## (100) facet of HfF₄, reaction Hf* + 4 F* + 2 CH3CN(g) → Hf vacancy + HfF4(CH3CN)2(g) at a top Hf atom (originally bonded to 6 F), 1.52 nm^2 surface supercell
RPBE//r²SCAN+rVV10 results
remark: not checked against measurements
overall reaction energy per atom removed: 0.13 eV

## alpha-AlF₃ (011̄2), 6-fold coordinated site, reaction Al* + 3 F* + 3 Sn(acac)2(g) → Al vacancy + Al(acac)3(g) + 3 SnF(acac)(g) at a top Al atom (originally bonded to 6 F), 1.92 nm^2 surface supercell
RPBE//r²SCAN+rVV10 results
remark: r2SCAN+rVV10 missed its lab check on which materials etch
overall reaction energy per atom removed: 1.41 eV

## FeCl₂(s) [C2/m], etch reaction FeCl2(s) + CH3CN(g) → FeCl2(CH3CN)(g)
rev-vdW-DF2//r²SCAN+rVV10 results
remark: only r2SCAN+rVV10 has a lab check's verdict
overall reaction energy per atom removed: 0.89 eV

## bulk MgF2 [P42/mnm], etch reaction MgF2(s) + THF(g) → MgF2(THF)(g)
rev-vdW-DF2//r²SCAN+rVV10 results
remark: only r2SCAN+rVV10 has a lab check's verdict
overall reaction energy per atom removed: 2.62 eV

## bare bixbyite Y2O3(111), reaction Y* + 3 HCl(g) + 2 THF(g) → Y vacancy holding 3 H + YCl3(THF)2(g) at a top Y atom (originally bonded to 5 O), 1.94 nm² cell
r²SCAN+rVV10 results
remark: not checked against measurements
overall reaction energy per atom removed: -3.03 eV

## fluorinated m-ZrO₂(1̄11) with 18.0 F/nm², reaction Zr* + 4 F* + Si(CH3)3(OCH3)(g) → Zr vacancy + ZrF3(OCH3)(g) + SiF(CH3)3(g) at a top Zr atom (originally bonded to 6 F; already out on the surface, 6.4 Å from its lattice site), rebuilt surface structure, A_cell = 1.33 nm²
HSE06-D3(BJ)//r²SCAN+rVV10 results
remark: r2SCAN+rVV10 missed its lab check on which materials etch; the surface has many rebuilt forms, and lower ones may exist; the surface is metastable, as it has a lower form
overall reaction energy per atom removed: 2.27 eV

## SnF₄(s) [I4/mmm], etch reaction SnF4(s) + 2 Htfac(g) → SnF2(tfac)2(g) + 2 HF(g) (tfac = trifluoroacetylacetonate)
HSE06-D3(BJ)//r²SCAN+rVV10 results
remark: only r2SCAN+rVV10 has a lab check's verdict
overall reaction energy per atom removed: 0.96 eV

## InF₃(s) [R-3c], etch reaction InF3(s) + CF3COOH(g) → InF2(CF3COO)(g) + HF(g)
ωB97M-V//r²SCAN+rVV10 results
remark: only r2SCAN+rVV10 has a lab check's verdict
overall reaction energy per atom removed: 2.99 eV

## (110) facet of NiF₂, reaction Ni* + 2 F* + 2 HCOOH(g) → Ni vacancy + Ni(HCOO)2(g) + 2 HF(g) at a top Ni atom (originally bonded to 5 F), 1.20 nm^2 surface supercell
HSE06-D3(BJ)//r²SCAN+rVV10 results
remark: r2SCAN+rVV10 missed its lab check on which materials etch; another spin state is close in energy
overall reaction energy per atom removed: 4.40 eV

## β-ZrF₄(100) bearing one additional ZrF₄ unit, reaction Zr* + 4 F* + CH3COOH(g) → ZrF3(CH3COO)(g) + HF(g) at the added Zr atom (originally bonded to 6 F), 1.54 nm^2 surface supercell
rev-vdW-DF2//r²SCAN+rVV10 results
remark: r2SCAN+rVV10 missed its lab check on which materials etch
overall reaction energy per atom removed: 1.50 eV

## (111) facet of CdF₂, reaction Cd* + 2 F* + Sn(acac)2(g) → Cd vacancy + CdF(acac)(g) + SnF(acac)(g) at a top Cd atom (originally bonded to 7 F), 1.50 nm^2 surface supercell
ωB97M-V//r²SCAN+rVV10 results
remark: r2SCAN+rVV10 missed its lab check on which materials etch
overall reaction energy per atom removed: 4.13 eV

## CaF₂(s) [Fm-3m], etch reaction CaF2(s) + PMe3(g) → CaF2(PMe3)(g)
ωB97M-V//r²SCAN+rVV10 results
remark: only r2SCAN+rVV10 has a lab check's verdict
overall reaction energy per atom removed: 3.76 eV